DFT results

amorphous In-Zn-O with In:Zn = 2:1, In atom (bonded to 6 O; 3.79 Å from the defect) at an O vacancy (charge 0; the missing O was bonded to 4 In; nearest metals In at 2.0 Å, In at 2.0 Å, In at 2.5 Å, In at 2.6 Å and In at 3.3 Å) by r2SCAN (remark: not checked against measurements; a learned potential made the glass; it may ionize in a larger cell; includes a lasting rearrangement of the glass; with the core hole its sign may differ) => initial-state chemical shift of the In 1s binding energy from its mean in the defect-free film 0.15 eV, In 1s binding energy shift in the initial-state approximation, relative to the same atom without the defect 0.14 eV